Simulation summary

1. Ru thermal ALD on Ru(10-11) with Ru(Me-amd)2(CO)2 as the precursor and O3 as the co-reactant, doses: 10 Pa for 2 s then 100 Pa for 10 s, with 5 s purges, Me-amd: N,N'-dimethylacetamidinate: a mean-field microkinetic model on r2SCAN+rVV10//rev-vdW-DF2 (worse than guessing on published processes) (remark: this model missed its lab check; the precursor already loosens a ligand as it lands; the model has no sink for the precursor's carbon, so any that stays limits growth; no sign that the precursor is stable; saturation is unsure, as dense layers rebuild the surface) ALD window upper limit (scan range 50–400 °C) 400 °C